Computed values

* a free-standing (-101) film of 5 cation layers cut from monoclinic (P21/c) Hf0.5Zr0.5O2, Hf and Zr in alternate planes, bare: r2SCAN+rVV10 (remark: not checked against measurements) mean bond length in cation layer 1 (counted from the face with the higher vacuum level) 2.067 Å, mean bond length in cation layer 2 (counted from the face with the higher vacuum level) 2.132 Å, mean bond length in cation layer 3 (counted from the face with the higher vacuum level) 2.142 Å, mean bond length in cation layer 4 (counted from the face with the higher vacuum level) 2.132 Å, mean bond length in cation layer 5 (counted from the face with the higher vacuum level) 2.069 Å
* 10-cation-layer free-standing (110) slab of NaCl-type GaN (Fm-3m), bare: r2SCAN+rVV10 (remark: not checked against measurements; it may have no barrier to the lower form; only metastable) mean bond length in cation layer 1 (counted from the surface, mean of both faces) 2.055 Å, mean bond length in cation layer 2 (counted from the surface, mean of both faces) 2.069 Å, mean bond length in cation layer 3 (counted from the surface, mean of both faces) 2.112 Å, mean bond length in cation layer 4 (counted from the surface, mean of both faces) 2.103 Å, mean bond length in cation layer 5 (counted from the surface, mean of both faces) 2.108 Å
* free-standing (001) slab of polar orthorhombic (Pca21) ZrO2 with 8 cation layers, polar axis c, with 2 × (O replaced by 2 F) on each face per 27 Å² cell, faces named by its polarization as cut: r2SCAN+rVV10 (remark: not checked against measurements; the film left that phase as it relaxed, and what it became depends on the search) mean bond length in cation layer 1 (counted from the polarization's positive face) 2.095 Å, mean bond length in cation layer 2 (counted from the polarization's positive face) 2.130 Å, mean bond length in cation layer 3 (counted from the polarization's positive face) 2.127 Å, mean bond length in cation layer 4 (counted from the polarization's positive face) 2.127 Å, mean bond length in cation layer 5 (counted from the polarization's positive face) 2.127 Å, mean bond length in cation layer 6 (counted from the polarization's positive face) 2.127 Å
* a free-standing (0001) film of 6 cation layers cut from wurtzite (P63mc) AlN, bare: r2SCAN+rVV10 (remark: not checked against measurements; it may have no barrier to the lower form; only metastable) mean bond length in cation layer 1 (counted from the polarization's positive face) 1.864 Å, mean bond length in cation layer 2 (counted from the polarization's positive face) 1.877 Å, mean bond length in cation layer 3 (counted from the polarization's positive face) 1.875 Å, mean bond length in cation layer 4 (counted from the polarization's positive face) 1.875 Å, mean bond length in cation layer 5 (counted from the polarization's positive face) 1.867 Å, mean bond length in cation layer 6 (counted from the polarization's positive face) 1.841 Å
* a free-standing (101) film of 3 cation layers cut from tetragonal (P42/nmc) HfO2, indexed on a 3.6 × 3.6 × 5.2 Å cell, with 4 H2O taken up on each face per 45 Å² cell: r2SCAN+rVV10 (remark: not checked against measurements; it may have no barrier to the lower form; only metastable) mean bond length in cation layer 1 (counted from the surface, mean of both faces) 2.114 Å, mean bond length in cation layer 2 (counted from the surface, mean of both faces) 2.134 Å
* free-standing (100)-cut membrane of rutile-structured TiO2 (P42/mnm) comprising 8 cationic layers, bare: r2SCAN+rVV10 (remark: not checked against measurements) mean bond length in cation layer 1 (counted from the surface, mean of both faces) 1.882 Å, mean bond length in cation layer 2 (counted from the surface, mean of both faces) 1.938 Å, mean bond length in cation layer 3 (counted from the surface, mean of both faces) 1.950 Å, mean bond length in cation layer 4 (counted from the surface, mean of both faces) 1.951 Å
* substrate-free (100) film of beta-Ga2O3 (C2/m) made up of 6 cationic layers, indexed on a 12.2 × 3.0 × 5.8 Å cell, 2×1 cell, with 1 NH3 taken up on each face per 35 Å² cell: r2SCAN+rVV10 (remark: not checked against measurements) mean bond length in cation layer 1 (counted from the surface, mean of both faces) 1.936 Å, mean bond length in cation layer 2 (counted from the surface, mean of both faces) 1.929 Å, mean bond length in cation layer 3 (counted from the surface, mean of both faces) 1.930 Å